a-InGaZnO4 (cooling rate 270 K/ps), O atom (bonded to 2 Ga and 1 Zn; 3.98 Å from the defect) at an O vacancy holding two H (charge +2; as one H on metal and a hydroxyl; the missing O was bonded to 2 In, 1 Ga and 1 Zn; nearest metals Ga at 1.7 Å, Zn at 2.2 Å, In at 2.3 Å, In at 2.3 Å and In at 3.7 Å); HSE06 on r²SCAN geometries (remark: such values missed their lab check; a learned potential made the glass); ¹⁷O C_Q 6.03 MHz
a-SiO2 slab with 4.1 surface OH per nm², reaction O-H* + Mo(C6H6)2 → O-Mo(C6H6)(C6H6·H)* at a full inhibitor layer of (dimethylamino)trimethylsilane (bound by SiMe3(NMe2) + H* → SiC3H9* + C2H7N; 2.8 per nm²), in-plane cell area 1.45 nm²; r²SCAN+rVV10 (remark: not checked against measurements; a spectator ligand has slipped on or left its metal; one patch of a glass that a learned potential made; the slab has a lower form); activation energy from the adsorbed state 3.39 eV
one added water molecule (whole or as two hydroxyls) in amorphous Ga-Zn oxide (Ga:Zn = 2:1), at a site beside a void where it rests at charge 0 as two hydroxyls, with O bonded to Ga at 1.87 Å, Zn at 2.06 Å, and O bonded to Ga at 1.88 Å, Zn at 2.05 Å; HSE06 (relaxed in HSE06) (remark: a learned potential made the glass; not checked against measurements, and a related check on crystals missed; one site in one model); energy of the dissociated state (two OH groups) relative to the molecular state -0.15 eV
formation of [SbCl3(OH)2]²⁻ and H⁺ from [SbCl3(OH)]⁻ and H2O in water; ωB97M-V/SMD//B3LYP-D4 with no outer waters and a literature proton hydration energy (remark: this method missed its lab check; the method's mean absolute error on like measurements is 4.1 log units); −log₁₀ Ka (T = 25 °C) 7.2; standard Gibbs free energy change for the reaction at 25 °C 41.0 kJ mol⁻¹
amorphous multicomponent oxide with In, Ga and Zn cations in a mole ratio of 2:1:2, O atom (bonded to 2 In and 1 Zn; 3.64 Å from the defect) at an O vacancy holding two H (charge 0; as two H on metals; the missing O was bonded to 3 In and 1 Ga; nearest metals Ga at 1.9 Å, In at 2.3 Å, In at 2.6 Å, In at 2.6 Å and Ga at 3.3 Å); r2SCAN (remark: such values missed their lab check; a learned potential made the glass); ¹⁷O C_Q 5.35 MHz; quadrupolar asymmetry parameter ηQ 0.33
gaseous methoxo(methyl)bis(methylcyclopentadienyl)hafnium (Hf(MeCp)2Me(OMe)), C atom (bonded to H, 2 C and Hf; C-C 1.42 Å, C-Hf 2.50 Å; one of 4 alike), single molecule in vacuum; r²SCAN+rVV10; C–H bond length 1.08 Å
nitrogen-on-oxygen substitutional defect in amorphous indium-gallium-zinc oxide (In:Ga:Zn molar ratio of 2:2:1), on the site of a host O formerly bound to In (2.10 Å), In (2.11 Å), In (2.16 Å) and In (2.65 Å); HSE06 (remark: a learned potential made the glass; not checked against measurements, and a related check on crystals missed; a single hole may be bound too weakly; one site in one model); transition level ε(+/0) measured down from the CBM 0.93 eV; transition level ε(0/-) measured down from the CBM 1.28 eV; transition level ε(+/0) measured from the VBM 1.47 eV; transition level ε(0/-) measured from the VBM 1.12 eV
the reaction H2O* + O* → 2 OH* on Si-terminated tetragonal WSi2(112); r²SCAN+rVV10//rev-vdW-DF2 (remark: the same calculation in rev-vdW-DF2 missed its lab check; the surface itself rearranges; a lower minimum lies just before the saddle; the top lies below the separated reactants or products); transition-state energy relative to the separately adsorbed reactants -0.27 eV
GeAsSe [Pnna], interstitial Fe; r²SCAN+rVV10 (remark: this charge state isn't settled); Q_Bader(Fe), q = +2 0.98 e; Q_Bader(Fe), q = +1 0.73 e; Q_Bader(Fe), q = 0 0.42 e; Q_Bader(Fe), q = -1 0.30 e; Q_Bader(Fe), q = -3 0.44 e
Sn substituting for one Ru atom at a depth of 3.0 Å in Ru(10-10); RPBE on rescaled rev-vdW-DF2 geometries (remark: the same calculation in rev-vdW-DF2 missed its lab check on pure metals); impurity formation energy E_form for Sn in place of Ru, relative to the elemental solids α-Sn and Ru 1.01 eV; impurity segregation energy, E(this site) − E(same site type 4.6 Å deep) 0.15 eV
4H-silicon carbide, H_i–P_Si pair, at the k site of the Si sublattice, magnetization 0 μB (charge state +2) and 1 μB (charge state +1), metastable geometry in charge state +1; DD-r²SCAN (remark: one charge is never the lowest (negative U); it has rearranged away from the named sites; the pair isn't bound at some charges); transition level ε(2+/+) measured from the VBM 2.30 eV; transition level ε(2+/+) measured down from the CBM 1.21 eV
TiAl (titanium aluminide) [No. 123], unsupported nanowire of diameter 0.47 nm with its axis along [110], made, indices of the four-atom cell, 3 atoms per repeat, as Al2Ti; r2SCAN; broken-bond fraction of the ideal bulk-truncated structure (bulk bonds ≤ 3.37 Å) 56 %; ratio of undercoordinated to total atoms Nuc/N_tot for the ideal bulk truncation 100 %
N in place of one Si atom 4.4 Å below the Co/Si-terminated CoSi(100) surface; BEEF-vdW on rescaled rev-vdW-DF2 geometries (remark: the same calculation in rev-vdW-DF2 missed its lab check on pure metals; the clean slab may be magnetic); substitution energy E_sub with NH3 gas minus 3/2 H2 as the N reservoir and solid Si as the Si reservoir 4.58 eV
ZrO2:Ti (6.25 cat%) in the monoclinic P21/c phase, on a (001) polar-phase template at 0% epitaxial strain, in its own energetically favored orientation, one Zr30Ti2O64 quasirandom configuration; r²SCAN+rVV10; monoclinic angle β 98.6 °; V per cation 34.45 Å^3; average biaxial film stress σf (compressive negative) -0.2 GPa
HfO2:Cd (Pca2₁, 6.25% cation-site substitution, 3.12% of O sites vacant for charge balance), no applied stress, Hf30Cd2O62 quasirandom supercell (one configuration), homogeneous reversal via polar-spacer layer interchange; r²SCAN+rVV10 (remark: this method missed its lab check; real films switch at far lower fields); theoretical intrinsic coercivity from the steepest slope of the polarization-reversal path, forward 14.0 MV/cm; backward intrinsic coercive field (maximum-slope estimate from the switching path) 8.9 MV/cm
a Si dangling bond (backed by three Si) near the interface of Si2N2O on Si(001), 1.0 Å into the Si from interface 2, total charge 0, reaction: Si• + H2 → Si-H + H; HISS (remark: one path at one site in one model; the released atom ends up bonded, not free; an end point may not be fully relaxed; the path dips below its end; the same calculation in HSE06 missed its lab check); reverse activation energy 0.91 eV; reaction energy -0.02 eV
(Be, Ta) co-doped TiO2 in the α-PbO2 structure (1 Be and 2 Ta on Ti sites per 16 f.u.), most favorable arrangement found, no external stress; PBEsol (remark: the same calculation in r2SCAN+rVV10 missed its lab check; the rutile cell is partly reconstructed; the rutile cell can't hold a distortion that may lower it; the α-PbO2-type cell is partly reconstructed; these methods wrongly put other TiO2 phases below rutile; the α-PbO2-type cell's phonons weren't tested); E − E_rutile -3.3 meV per formula unit
thermal atomic layer deposition of NiSi on the Ni/Si-terminated (111) surface of NiSi by sequential exposure to Ni(tmeda)Cl2 and SiH3CH3, doses: 10 Pa for 2 s then 100 Pa for 10 s, with 5 s purges, tmeda: tetramethylethylenediamine; a mean-field microkinetic model on r²SCAN+rVV10//rev-vdW-DF2 (worse than guessing on published processes) (remark: this model missed its lab check; growth from the precursor alone may be false; the model has no sink for the precursor's carbon, so any that stays limits growth; some by-products' volatility is assumed; the precursor may be bound too weakly, as this method favours another spin; self-limited growth, off the film's composition, with solid C favoured); net growth per cycle (GPC) of Ni at 300 °C 1.8 atoms/nm²; net growth per cycle (GPC) of Si at 300 °C 0.93 atoms/nm²
O-vacancy defect in a-In-Ga-Zn-O of metal composition In:Ga:Zn = 3:2:1 (atomic), realization no. 6 of the 174-atom cell, electron chemical potential at the CBM, atomic reference ½O2; HSE06 (relaxed in HSE06) (remark: a learned potential made the glass; not checked against measurements); E_f + Em (lowest formation energy, long-range migration barrier), q = +2 3.47 eV
polar orthorhombic (Pca21) ZrO2 with In on 6.25% of the cation sites and Nb on 6.25% of the cation sites, stress-free, one quasi-random Zr28In2Nb2O64 cell, single domain, axis 1 the long one and 3 along the polarization as counted from fluorite; r²SCAN+rVV10; clamped-ion piezoelectric stress constant e33 0.65 C m⁻²; e33 (internal-strain contribution) -2.37 C m⁻²; clamped-ion C33 420 GPa
amorphous In-Ga oxide (In:Ga = 1:1), In atom (neighbours O at 2.09, 2.11, 2.16, 2.18 and 2.28 Å; H at 2.44 Å; nearest metal Ga at 3.14 Å; 2.11 Å from the defect) at an O vacancy holding two H (charge +1; as H2; the missing O was bonded to 1 In and 2 Ga; nearest metals Ga at 1.8 Å, In at 2.1 Å, Ga at 3.0 Å, Ga at 3.0 Å and Ga at 3.2 Å); LAK on r²SCAN geometries (remark: not checked against measurements; a learned potential made the glass; it may ionize in a larger cell; the isotropic part lacks core polarization; this form is never the stable one in HSE06); ¹¹⁵In isotropic hyperfine coupling constant 1071 MHz; ¹¹⁵In hyperfine interaction along the principal axis of weakest coupling 1026 MHz; middle eigenvalue of the In-115 hyperfine matrix (ordered by magnitude) 1031 MHz; principal ¹¹⁵In hyperfine coupling constant of greatest magnitude 1155 MHz
dissociative ionization of gaseous MgBr by electron impact to give Mg + Br⁺ + 2 e⁻; ωB97M-V//ωB97X-D3(BJ) (remark: not checked against measurements); Eth (thermochemical, 0 K) 14.10 eV
monoclinic β-Ga2O3 (C2/m) with 4.17% of the Ga atoms replaced by W (1.6×10²¹ cm⁻³), neutral dopant in a periodic supercell, site coordinated by 6 O, undoped r2SCAN lattice parameters, Cs site symmetry, without SOC; TASK on r²SCAN geometries (remark: not checked against measurements; other states lie between the host-like edges); theoretical Eg between filled and empty bands (doped supercell, sampled k-points) 0.231 eV
wurtzite CoO(0001) with 5.7 bridging OH per nm² (a model of cobalt's native oxide), reaction Mo(NMe2)4 → Mo(NMe2)3* + NMe2* (with further changes of bonds; Mo(NMe2)4 = tetrakis(dimethylamido)molybdenum), 1.40 nm² cell; rev-vdW-DF2//r²SCAN+rVV10 (remark: r2SCAN+rVV10 missed its lab check on barriers; this method nearly closes the oxide's gap); TS energy relative to separated reactants -1.51 eV
outward diffusion of H at the Rh(111) surface, the most weakly bound atom of an adsorbed layer of 14.2 H atoms/nm² (8 per cell), with the others left on the surface, from its most stable site 2.15 to 4.3 Å deep to that up to 2.15 Å deep; RPBE on rescaled rev-vdW-DF2 geometries (remark: not checked against measurements); energy barrier for the entire pathway, neglecting zero-point vibrational energy 0.38 eV
HfZrO4 [Pc], C on O's site next to a vacancy of O, polar orthorhombic phase, Hf and Zr in alternate (001) planes, charge +1, spin 1/2, on the O site with 2 Hf and 2 Zr at a mean 2.19 Å and the O site with 2 Hf and 2 Zr at a mean 2.19 Å, about C1 symmetry, nucleus: Zr with 6 O at 2.06 to 2.28 Å and 1 C at 2.32 Å, 2.32 Å from the atom with the most spin; HSE06 (remark: this charge is never the stable one; the isotropic part is numerically unsure by about 3 MHz; the isotropic part lacks core polarization); ⁹¹Zr isotropic hyperfine coupling constant -46.1 MHz
amorphous In-Ga-Zn oxide (In:Ga:Zn = 2:1:1), Ga atom (with a share of the trapped electrons; neighbours O at 1.84, 1.89 and 1.95 Å; nearest metal Zn at 2.37 Å; 2.61 Å from the defect) at an O vacancy holding one H (charge -1; as H on metal; the missing O was bonded to 3 In and 1 Ga; nearest metals In at 1.8 Å, In at 2.4 Å, Ga at 2.6 Å, In at 3.5 Å and In at 3.6 Å); HSE06 ΔSCF on r²SCAN geometries (remark: not checked against measurements; a learned potential made the glass; it may ionize in a larger cell; metals trap two of the electrons, and in HSE06 such forms are almost never as stable as charge +1; includes a lasting rearrangement of the glass; without the cell's charged background, about 0.2 eV higher per unit of positive charge); Ga 2p BE shift vs. mean Ga BE of the defect-free film -1.17 eV
gaseous AuMe(OH2); PBE0-D3(BJ); Au-C bond distance, center to ligand 1.997 Å; Au-O bond distance, center to ligand 2.228 Å; IAO charge on the central Au 0.20 e; central-atom Au charge from Bader charge analysis 0.05 e
reaction SiOBr(g) → SiBr(g) + O(g); ωB97M-V//ωB97X-D3(BJ) (remark: not checked against measurements); D_0 5.57 eV
a stack of α-In2Se3-type Ga2Se3 (fourfold side down), α-In2Se3-type Ga2Se3 (fourfold side down) and α-In2Se3-type Ga2Se3 (fourfold side up) (bottom to top) in AbBcA BcCaB CbAaC stacking, sites lettered from the bottom, anions in capitals; HSE06 on r²SCAN+rVV10 geometries (remark: not checked against measurements); theoretical bandgap 0.60 eV
otherwise H-covered Si(110), band of the bend of H bonded to two Si (one mode per cell) at the reacting site after the step SiH3* → SiH* + H2(g) (at two bonded surface atoms (Si-SiH3 and Si-H)), 1.3 nm² cell; PBEsol (remark: not checked against measurements; the product may have lower forms); infrared intensity I⊥ (per cell, field perpendicular to the surface plane) 1.8 km/mol
polar dissociation of an isolated Al(SiH3)Cl2 molecule to Al(SiH3)Cl⁺ and Cl⁻ by electron impact; PBE0-D3(BJ)//ωB97X-D3(BJ) (remark: not checked against measurements); Eth (thermochemical, 0 K) 8.23 eV